First-principles data

[r2SCAN] IrNiTi₂ in Fm3̄m, no. 225: mean density of states in a window of roughly ±0.2 eV centred on EF = 0.910 states/eV per atom, average Fermi velocity = 3.216 10⁵ m/s
[GW (G0W0@PBE)] SrTiO₃ (strontium titanate) in P4mm, no. 99: theoretical lowest direct bandgap = 3.736 eV [lab value: SrTiO3 (cubic perovskite): smallest direct gap = 3.75 eV (298 K, Gamma-Gamma)]
[HSE06@PBE] GeSi in P3m1, no. 156, under uniaxial strain of +1.5% in the [0001] direction, other dimensions fixed: theoretical band gap = 0.73 eV [lab value: Si0.5Ge0.5 (alloy, amorphous): optical gap = 1.43 eV (film, hydrogenated a-Si,Ge:H, about 50 at.% Ge, magnetron sputtered, Tauc plot)]
[r2SCAN+D3(BJ)] AlB₃N₄ in Imm2, no. 44, under an applied pressure of 1.5 GPa: volume per atom = 9.5 Å3/atom
[rev-vdW-DF2] AgBiCuSn in P3m1, no. 156: theoretical band gap = 0.00 eV
[PBEsol] BaNb₂O₆Pb in Fm3̄m, no. 225: ΔEf = -2.52 eV per atom
[PBEsol] C₂WZr in P6̄m2, no. 187, biaxially strained by -1.2% in the (0001) plane: theoretical band gap = 0.00 eV
[PBEsol] cubic Laves phase HfV₂: mean density of states in a window of roughly ±0.2 eV centred on EF = 2.122 states/eV per atom
[PBEsol] HfO₆Sr₂Zr in P4/m, no. 83: me* = 0.50 m₀
[PBE] CuMg₂O₄Zn in Amm2, no. 38: mean density of states in a window of roughly ±0.2 eV centred on EF = 0.472 states/eV per atom, spin polarization ratio near the Fermi energy = -92.79 %, maximum local spin moment = 0.604 μ_B
[PBEsol] kalsilite (KAlSiO4) in P63, -1% biaxial strain in the (0001) plane: lattice parameter a = 5.107 angstrom, c = 8.835 angstrom, density = 2.632 g/cm³, mean nearest-neighbor separation = 1.828 angstrom, shortest O–neighbor distance in the first coordination shell = 1.628 angstrom, maximum first-shell O–neighbour separation r_max = 1.749 angstrom [lab value: unstrained KAlSiO4 (kalsilite, P63): a = 5.16, c = 8.703 Å (298 K, X-ray diffraction); unstrained KAlSiO4 (kalsilite, hexagonal, P63): density = 2.61 g/cm³ (specific gravity of mineral)]
[PET-OMAD-S (machine-learned potential)] CuPt-ordered AsGa₂Sb in R3m, no. 160: ΔEf = -0.19 eV per atom